Computed values

When Co3Fe5 (Cmm2) (at 12 GPa) is calculated with DFT-PBEsol, the volume per atom is 10 Å³/atom.

We ran PET-OMat-S (machine-learned potential) on Ti2Nb3VN6 (#8) and found that its volume per atom is 10 Å³/atom.

We ran DFT-r2SCAN on InGa2AlP4 (Cm) and found that its volume per atom is 22 Å³/atom.

When La2Pd2Bi (#127) is calculated with DFT-PBEsol, the volume per atom is 24 Å³/atom.